Simulation summary

harmonic transition-state theory on optB88-vdW//rev-vdW-DF2 run on elementary step SiCl₄* → SiCl₃* + Cl* on the Si-terminated (210) surface of TiSi (cell with b < c < a) (remark: the same calculation in rev-vdW-DF2 missed its lab check on barriers) finished: log10 of the forward rate constant in s⁻¹ at 200 °C = 8.7, log10 of the forward rate constant in s⁻¹ at 300 °C = 9.3, log10 of the forward rate constant in s⁻¹ at 400 °C = 9.8, log10 of the reverse rate coefficient in s⁻¹ per surface site at 300 °C, for unit coverages of the reacting species = -6.0, log10 of the reactive sticking probability at 300 °C = -1.1
DFT-r2SCAN run on amorphous In-Ga-Zn-O (In:Ga:Zn = 2:1:2), Zn atom (bonded to 4 O; 2.88 Å from the defect) at an O vacancy (charge +2; the missing O was bonded to 2 In and 2 Zn; nearest metals Zn at 1.8 Å, In at 2.3 Å, Zn at 2.9 Å, In at 2.9 Å and Zn at 3.2 Å) (remark: not checked against measurements; a learned potential made the glass; without the cell's charged background, about 0.2 eV higher per unit of positive charge; with the core hole its sign may differ) finished: ΔEB(Zn 1s, initial state) with respect to the pristine-film Zn average = 0.33 eV, initial-state contribution to the Zn 1s binding energy shift, referenced to the same atom with no defect present = -0.18 eV
r2SCAN+rVV10 run on a-SiO₂, one Xe atom, solute at rest in its lowest-energy site in one amorphous cell, centred 3.54 Å from the nearest atom of the solute-free host, minimum solute–host separation r(Xe–O) = 3.58 Å (remark: a learned potential made the glass) finished: Bader effective charge of xenon = 0.03 e, max. glass-atom displacement = 0.04 Å, ΔE_strain of the amorphous host = 0.00 eV
DFT-r2SCAN run on Ta (space group Im-3m), sheared along [-1-11] on (112), cell otherwise free to relax finished: elastic strain energy per atom at a shear strain of 1.4% = 0.6 meV/atom, elastic strain energy per atom at a shear strain of 3.5% = 3.8 meV/atom, elastic strain energy per atom at a shear strain of 7% = 15.5 meV/atom, elastic strain energy per atom at a shear strain of 10.5% = 33.7 meV/atom, elastic strain energy per atom at a shear strain of 14% = 55.8 meV/atom
DFT-r2SCAN run on amorphous InGaZnO4, In atom (bonded to 4 O; to 5 O without the defect; 2.46 Å from the defect) at an O vacancy (charge +2; the missing O was bonded to 2 In and 1 Ga; nearest metals Ga at 2.1 Å, In at 2.5 Å, In at 2.5 Å, Ga at 2.6 Å and Ga at 3.3 Å) (remark: such values missed their lab check, which had only other elements; a learned potential made the glass) finished: ¹¹⁵In NMR quadrupolar coupling parameter C_Q = -173 MHz, η (EFG) = 0.27
DFT-r2SCAN run on amorphous In-Ga-Zn-O (In:Ga:Zn = 3:1:2), Zn atom (bonded to 4 O; 3.53 Å from the defect) at an O vacancy (charge 0; the missing O was bonded to 2 In and 1 Ga; nearest metals Ga at 1.5 Å, In at 1.8 Å, In at 2.5 Å, Ga at 3.4 Å and Zn at 3.5 Å) (remark: such values missed their lab check; a learned potential made the glass) finished: C_Q(⁶⁷Zn) = 12.0 MHz, η (EFG) = 0.83
RPBE//rev-vdW-DF2 run on adlayer of Me-amd on Al-terminated RuAl(100), 1.07 nm² cell, Me-amd: N,N'-dimethylacetamidinate (remark: not checked against measurements; a forced packing, past saturation) finished: adlayer formation energy per adsorbate at 4.7 nm⁻², from CH₄(g), NH₃(g) and H₂(g) = 5.98 eV, adlayer formation energy per adsorbate at 5.6 nm⁻², from CH₄(g), NH₃(g) and H₂(g) = 7.19 eV
DD-PBE0 on HSE06 geometries run on wurtzite GaN, V_Ga center, charge -1, spin 1, about Cs symmetry, nucleus: Ga with 4 N at 1.86 to 1.97 Å, 3.87 Å from the atom with the most spin (remark: the isotropic part lacks core polarization) finished: gallium-69 contact hyperfine constant = -8.24 MHz, ⁶⁹Ga anisotropic hyperfine parameter b (A∥ = a + 2b) = 0.17 MHz